A C atom (in C4H10AlO; bonded to 3 H and Al) of the adsorbed product of the step O-H* + AlMe2(OiPr) → O-AlMe(OiPr)* + CH4 on hydroxylated wurtzite ZnO(0001), with 5.6 bridging OH per nm² (coverage 0.92 per nm²) was studied in r2SCAN on r2SCAN+rVV10 geometries (remark: the slab has an unscreened polarization field; the product may have lower forms), where its Bader charge of C (ground state) equals -0.67 e, its Bader charge of C (with the core hole, counting its charge) equals -1.34 e and its adsorbate's gain of Bader electrons with the core hole (which overstates the charge transfer) equals 0.14. a slab model of the orthorhombic Pca21 Hf0.5Zr0.5O2 (111) surface (free-standing, 6 cation layers) (polar axis c, Hf and Zr in alternate planes, with 1 × (OH⁻ added on the positive face and H⁺ added on the negative face), doped with 1 La for Hf and 1 interstitial H per 45 Å² cell, dopants in the outermost cation layer at the polarization's negative face) was studied in one-shot HSE06 on r2SCAN+rVV10 orbitals and geometries (remark: not checked against measurements), where its solution energy (taking up hexagonal La2O3 and H2O and giving off monoclinic HfO2) equals -1.742 eV per La. Within hybrid DFT (HSE06), a Mg–Sc defect pair (Mg_Si–Sc_Si) in 4H-CSi in P63mc (4H polytype, charge +1, spin 2, on the hexagonal site of Si and the quasi-cubic site of Si, about Cs symmetry, nucleus: C with 3 Si at 1.85 to 1.86 Å and 1 Mg at 2.15 Å, 6.63 Å from the atom with the most spin) (remark: the ground state is unsure) is found to have an isotropic ¹³C hyperfine coupling a of 10.9 MHz, an axial ¹³C hyperfine coupling b (A∥ = a + 2b) of 9.75 MHz, a net spin on the atom (in its Voronoi cell) of 0.427 electrons, a net s spin on the atom (in its PAW sphere) of 0.014 electrons and a net p spin on the atom (in its PAW sphere) of 0.233 electrons. Within r2SCAN+rVV10, SiMe3(NMe2) adsorbed on a free monolayer of MoSe2 (molecular adsorbate, areal density 0.66 nm⁻²) (remark: not checked against measurements) is found to have an adsorption energy (negative if bound) of -0.54 eV. Within DFT (LDA), polar orthorhombic (Pca21) Hf0.5Zr0.5O2 with Al on 9.38% of the cation sites and V on 9.38% of the cation sites (0 GPa, Hf13Zr13Al3V3O64 quasirandom supercell, single configuration) (remark: not checked against measurements) is found to have a mean optical permittivity of 5.65. An O atom (bonded to 3 In and 1 Zn; 2.96 Å from the defect) at an O vacancy holding one H (charge +1; as H on metal; the missing O was bonded to 1 In and 2 Zn; nearest metals Zn at 1.8 Å, Zn at 1.9 Å, In at 2.0 Å, In at 3.2 Å and In at 3.7 Å) in amorphous In-Zn oxide (In:Zn = 5:1) was studied in HSE06 on r2SCAN geometries (remark: such values missed their lab check; a learned potential made the glass), where its quadrupole coupling C_Q of ¹⁷O equals 1.91 MHz. V_SiH_2 near the interface of amorphous SiO2 on amorphous InGaZnO4 (depth in a-SiO2 = 1.8 Å, relative to interface 1) was studied in HISS (remark: one site in one model; includes a wider rearrangement of the stack; the same calculation in HSE06 missed its lab check), where its transition level above valence band of amorphous InGaZnO4 (+2/0) equals 2.03 eV. Within ωB97M-V/C-PCM//B3LYP-D4, the aqueous cleavage of the Ta-O bond of TaO(OH)2-OTaO(OH)2 (a cluster model of Ta2O5) by F⁻ (2 further explicit waters, etchant at 1 mol/L, a path on which the metal first binds the new group) (remark: this method missed its lab check; rough, as its top isn't a saddle; the metal has fewer neighbors than in many solids, so may react far more easily than its film; the metal may hold too few waters; ωB97M-V's barriers on metals are below measured ones; forms with a further bridge, which can be much lower, were left out) is found to have a Gibbs energy barrier at 25 °C (largest rise from the reactants or any minimum reached first) of 56.2 kJ/mol and a log10 of the Eyring rate per bond in s⁻¹ (25 °C, 1 mol/L of etchant) of 2.9.